Simulation summary

hexagonal lanthanum oxide, tin atom occupying a lanthanum lattice site (SnLa), charge-state-specific ground-state geometry by hybrid DFT (HSE06) (remark: not checked against measurements) → transition level (1-/1+) above Ev 2.98 eV, rate of change with pressure of ET − EV for the (+1/-1) level 12 meV/GPa, pressure coefficient of the (+1/-1) transition level relative to the conduction band, as depth below the CBM -6 meV/GPa
monoclinic HfZrO4 (HZO) (P21), carbon atom occupying a hafnium lattice site (CHf), alloy with ordered site occupancies by hybrid DFT (HSE06) (remark: a charge may not be stable; the carriers may be the host's own; the host's gap may be too narrow) → transition level (3+/4+) above Ev 0.69 eV, transition level (3+/4+) below Ec 5.06 eV, triple donor level (2+/3+) above Ev 0.75 eV, triple donor level (2+/3+) below Ec 5.00 eV
cubic BN (boron nitride) (F-43m), iron atom occupying a boron lattice site (FeB) by r²SCAN with HSE06 band edges (remark: less sure for a partly filled d or f shell; a charge may not be stable; the host's gap may be too narrow; this method missed its lab check) → double acceptor level (2-/1-) above Ev 5.75 eV, double acceptor level (2-/1-) below Ec 0.04 eV
Ti on Te's site in free-standing monolayer 2H-MoTe2 by rev-vdW-DF2 (remark: the same atoms are lower as another defect; such values missed their lab check) → acceptor level (1-/0) above Ev 1.29 eV, acceptor level (1-/0) below Ec -0.19 eV, (0/-1) transition level referenced to vacuum -3.79 eV
4H-SiC (P63mc), Ni on Si's site, on the 2b site with 4 C neighbours at a mean 1.89 Å by r²SCAN with HSE06 band edges (remark: less sure for a partly filled d or f shell; the host's gap may be too narrow; this method missed its lab check) → double donor level (1+/2+) above Ev 0.34 eV, double donor level (1+/2+) below Ec 2.79 eV, donor level (0/1+) above Ev 0.82 eV, donor level (0/1+) below Ec 2.32 eV, acceptor level (1-/0) above Ev 1.26 eV, acceptor level (1-/0) below Ec 1.87 eV
diamond cubic Si (Fd-3m), Pt on Si's site next to Zn on Si's site, net spin 0 μB at charge 0 and 1 μB at charge -1 by hybrid DFT (HSE06) → acceptor level (1-/0) above Ev 0.93 eV, acceptor level (1-/0) below Ec 0.21 eV
α-quartz germanium dioxide (P3121), yttrium atom occupying a germanium lattice site (YGe) by hybrid DFT (HSE06) (remark: not converged with the cell's size; the host's gap may be too narrow; not checked against measurements) → transition level (1+/3+) above Ev 1.72 eV, transition level (1+/3+) below Ec 4.13 eV
free-standing 1T-HfS2 monolayer with Cr at the Hf site by r²SCAN+rVV10 + SOC (remark: depends on the cell's size; such values missed their lab check) → double donor level (1+/2+) above Ev -0.52 eV, double donor level (1+/2+) below Ec 2.08 eV, (+2/+1) transition level referenced to vacuum -7.16 eV
monoclinic InGaZnO4 (IGZO) (P2/m), silver atom occupying a gallium lattice site (AgGa), ordered cation distribution, stable (not metastable) configuration for each charge state by HSEsol (remark: not checked against measurements) → donor level (0/1+) above Ev 0.24 eV, rate of change with pressure of ET − EV for the (+1/0) level -10 meV/GPa, pressure coefficient of the (+1/0) transition level relative to the conduction band, as depth below the CBM 33 meV/GPa
o-hafnium oxide (Pca21), hydrogen–magnesium complex (H_i–Mg_Hf), charge-state-specific ground-state geometry by DD-r²SCAN (remark: the pair may not be bound; not checked against measurements) → transition level (3-/1-) above Ev 4.95 eV, rate of change with pressure of ET − EV for the (-1/-3) level 15 meV/GPa, pressure coefficient of the (-1/-3) transition level relative to the conduction band, as depth below the CBM -4 meV/GPa
β-gallium oxide, lithium–chlorine complex (LiGa–ClO), charge-state-specific ground-state geometry by hybrid DFT (HSE06) (remark: not checked against measurements) → donor level (0/1+) above Ev 1.04 eV, rate of change with pressure of ET − EV for the (+1/0) level -11 meV/GPa, pressure coefficient of the (+1/0) transition level relative to the conduction band, as depth below the CBM 57 meV/GPa
wurtzite AlN (P63mc), C on N's site by hybrid DFT (HSE06) (remark: a charge may not be stable; an unsure finite-size correction; the host's gap may be too narrow; not checked against measurements) → transition level (4+/5+) above Ev 0.17 eV, transition level (4+/5+) below Ec 5.42 eV
a vacancy of Te in free-standing monolayer 2H-WTe2 by dielectric-dependent range-separated hybrid r²SCAN (remark: such values missed their lab check) → transition level (0/2+) above Ev -0.24 eV, transition level (0/2+) below Ec 2.14 eV, (+2/0) transition level referenced to vacuum -5.44 eV, acceptor level (1-/0) above Ev 1.52 eV, acceptor level (1-/0) below Ec 0.38 eV, (0/-1) transition level referenced to vacuum -3.68 eV
diamond-cubic germanium (Fd-3m), manganese at an interstitial site (Mn_i) by r²SCAN with HSE06 band edges (remark: an unsure finite-size correction; a lower state may be missing; spin-orbit coupling matters here, and is left out; less sure for a partly filled d or f shell; this method missed its lab check) → donor level (0/1+) above Ev 0.71 eV, donor level (0/1+) below Ec 0.04 eV
zinc-blende GeSi (F-43m), arsenic atom occupying a silicon lattice site (AsSi) by hybrid DFT (HSE06) (remark: a less sure level; this method missed its lab check) → donor level (0/1+) above Ev 1.09 eV, donor level (0/1+) below Ec 0.00 eV
sinoite (disilicon dinitride oxide), platinum at an interstitial site (Pt_i) by DD-RSH-CAM (remark: a lower state may be missing; spin-orbit coupling matters here, and is left out; less sure for a partly filled d or f shell; the carriers may be the host's own; a charge may not be stable; the host's gap may be too wide; this method missed its lab check) → transition level (4-/2-) above Ev 7.64 eV, transition level (4-/2-) below Ec 0.47 eV
N on Se's site in free-standing monolayer 2H-MoSe2 by r²SCAN+rVV10 + SOC (remark: such values missed their lab check) → donor level (0/1+) above Ev -0.23 eV, donor level (0/1+) below Ec 1.69 eV, (+1/0) transition level referenced to vacuum -5.71 eV, acceptor level (1-/0) above Ev 0.69 eV, acceptor level (1-/0) below Ec 0.77 eV, (0/-1) transition level referenced to vacuum -4.79 eV
monoclinic Al7ScN8 (Cm), carbon atom occupying a scandium lattice site (CSc), alloy with ordered site occupancies by DD-RSH-CAM (remark: a charge may not be stable; this method missed its lab check) → donor level (0/1+) above Ev 4.75 eV, donor level (0/1+) below Ec 1.27 eV, acceptor level (1-/0) above Ev 4.80 eV, acceptor level (1-/0) below Ec 1.21 eV
W-site Au in free-standing 2H-WSe2 single layer by rev-vdW-DF2 (remark: such values missed their lab check) → donor level (0/1+) above Ev 0.26 eV, donor level (0/1+) below Ec 1.34 eV, (+1/0) transition level referenced to vacuum -5.05 eV, acceptor level (1-/0) above Ev 1.00 eV, acceptor level (1-/0) below Ec 0.60 eV, (0/-1) transition level referenced to vacuum -4.31 eV
α-quartz SiO2 (P3221), N on O's site, net spin 1 μB at charge 0 and 0 μB at charge -1 by hybrid DFT (HSE06) → acceptor level (1-/0) above Ev 3.75 eV, acceptor level (1-/0) below Ec 4.08 eV
monoclinic zirconia (P21/c), nitrogen at an interstitial site (N_i), charge-state-specific ground-state geometry by DFT (r2SCAN) (remark: not checked against measurements) → double donor level (1+/2+) above Ev 1.31 eV, rate of change with pressure of ET − EV for the (+2/+1) level -12 meV/GPa, pressure coefficient of the (+2/+1) transition level relative to the conduction band, as depth below the CBM 12 meV/GPa
3R-molybdenum disulfide (R3m), ruthenium at an interstitial site (Ru_i) by r²SCAN+rVV10 with HSE06 band edges (remark: a lower state may be missing; less sure for a partly filled d or f shell; a charge may not be stable) → double donor level (1+/2+) above Ev 0.39 eV, double donor level (1+/2+) below Ec 1.04 eV, donor level (0/1+) above Ev 0.60 eV, donor level (0/1+) below Ec 0.83 eV, acceptor level (1-/0) above Ev 1.14 eV, acceptor level (1-/0) below Ec 0.29 eV
In-substitutional Cd in freestanding ML InSe by hybrid DFT (HSE06) (remark: such values missed their lab check) → donor level (0/1+) above Ev 0.67 eV, donor level (0/1+) below Ec 1.60 eV, (+1/0) transition level referenced to vacuum -5.77 eV, acceptor level (1-/0) above Ev 1.00 eV, acceptor level (1-/0) below Ec 1.27 eV, (0/-1) transition level referenced to vacuum -5.44 eV
α-tellurium dioxide, aluminum at an interstitial site (Al_i) by DD-RSH-CAM (remark: a lower state may be missing; the host's gap may be too wide; this method missed its lab check) → transition level (1+/3+) above Ev 2.57 eV, transition level (1+/3+) below Ec 2.36 eV
C (Fd-3m), Zn on C's site by hybrid DFT (HSE06) (remark: the host's gap may be too narrow) → donor level (0/1+) above Ev 1.01 eV, donor level (0/1+) below Ec 4.29 eV, acceptor level (1-/0) above Ev 1.92 eV, acceptor level (1-/0) below Ec 3.37 eV, double acceptor level (2-/1-) above Ev 3.02 eV, double acceptor level (2-/1-) below Ec 2.28 eV
zinc-blende indium phosphide (F-43m), oxygen atom occupying a phosphorus lattice site (OP), charge-state-specific ground-state geometry by hybrid DFT (HSE06) → donor level (0/1+) above Ev 1.13 eV, rate of change with pressure of ET − EV for the (+1/0) level 3 meV/GPa, pressure coefficient of the (+1/0) transition level relative to the conduction band, as depth below the CBM 85 meV/GPa
α-Si3N4 (P31c), H on N's site, on the 2a site with 3 Si neighbours at a mean 1.73 Å by r²SCAN with HSE06 band edges (remark: the host's gap may be too narrow) → transition level (0/2+) above Ev 1.73 eV, transition level (0/2+) below Ec 4.40 eV
3C-gallium phosphide, copper atom occupying a gallium lattice site (CuGa), charge-state-specific ground-state geometry by hybrid DFT (HSE06) (remark: not checked against measurements) → double acceptor level (2-/1-) above Ev 0.81 eV, rate of change with pressure of ET − EV for the (-1/-2) level 1 meV/GPa, pressure coefficient of the (-1/-2) transition level relative to the conduction band, as depth below the CBM -21 meV/GPa
hafnon (hafnium silicate), antimony atom occupying a silicon lattice site (SbSi) by DD-RSH-CAM (remark: a charge may not be stable; this method missed its lab check) → donor level (0/1+) above Ev 5.14 eV, donor level (0/1+) below Ec 3.72 eV, acceptor level (1-/0) above Ev 5.17 eV, acceptor level (1-/0) below Ec 3.69 eV
OH on Se's site in free-standing monolayer 1T-ZrSe2 by dielectric-dependent range-separated hybrid r²SCAN (remark: such values missed their lab check) → transition level (1-/1+) above Ev 1.19 eV, transition level (1-/1+) below Ec 0.63 eV, (+1/-1) transition level referenced to vacuum -5.30 eV
Zn on Sn's site in free-standing monolayer 1T-SnSe2 by r²SCAN+rVV10 + SOC (remark: a shallow level, mostly set by the cell's size; depends on the cell's size; the same atoms are lower as another defect; such values missed their lab check) → double donor level (1+/2+) above Ev 0.16 eV, double donor level (1+/2+) below Ec 0.92 eV, (+2/+1) transition level referenced to vacuum -6.13 eV
α-Al2O3 (R-3c), Pd on Al's site, net spin 2 μB at charge -1 and 1 μB at charge -2 by DFT (r2SCAN) (remark: this method missed its lab check) → double acceptor level (2-/1-) above Ev 5.11 eV, double acceptor level (2-/1-) below Ec 2.04 eV